Computed values

a V_N–H complex near the SiO2/polar GaN interface (3.9 Å inside GaN from interface 1, SiO2/GaN on the (0001) Ga face) was studied in TASK (remark: one site in one model; a metastable level in HSE06; the same calculation in HSE06 missed its lab check), where its transition level above valence band of GaN (+1/0) equals 1.44 eV.